Calculated properties

HSE06 predicts that a neutral cesium-site vacancy (VCs) in monoclinic CsLiMgS2 (C2/m, no. 12) (30-atom host supercell, chemical potentials taken from the elemental phases) (remark: doubtful: it includes the strain energy of another functional's geometry) has a defect formation energy of 3.95 eV.

PET-OMat-S (machine-learned potential) predicts that a neutral C vacancy in MgCo6GaC2 (Fm-3m) (40-atom cell, from the pure elements) has a defect formation energy of 0.92 eV.

r²SCAN+rVV10 predicts that a neutral gold-site vacancy (VAu) (site 2 of 2) in tetragonal CrAu3 (I4/mmm, no. 139) (Au-rich case, periodic cell with 32 atoms) (remark: doubtful: it includes the strain energy of another functional's geometry) has a defect formation energy of 1.08 eV.

HSE06 predicts that a neutral aluminum-on-gallium antisite (AlGa) in orthorhombic InGa2AlSb4 (Amm2, no. 38) (32-atom host supercell, chemical potentials taken from the elemental phases) (remark: doubtful: it includes the strain energy of another functional's geometry) has a defect formation energy of -0.09 eV.

PBEsol predicts that a neutral europium-site vacancy (VEu) in pyrochlore europium hafnate (44-atom host supercell, chemical potentials taken from the elemental phases) has a defect formation energy of 10.70 eV.

PBEsol gives a neutral Zn vacancy (site 2 of 3) in Sr5Zn6 (Cmmm) (33-atom cell, Sr-rich) a defect formation energy of 0.37 eV.

SevenNet-0 (machine-learned potential) predicts that a neutral Ir vacancy (next to 9 Ir and 3 Rh) in Ir4Rh (R-3m) (35-atom cell, Rh-rich) has a defect formation energy of 1.45 eV.

HSE06 gives a neutral Rb vacancy in RbBC4N4 (I41/a) (40-atom cell, from the pure elements) (remark: doubtful: it includes the strain energy of another functional's geometry) a defect formation energy of 8.10 eV.